First-principles data

When La2IrPt4Ga3 [P-4m2] is calculated with r2SCAN, the small-sphere absorption in water over the 400–700 nm range is 20 μm²/μm³ and the small-sphere absorption in water over the 700–1350 nm range is 4.8 μm²/μm³.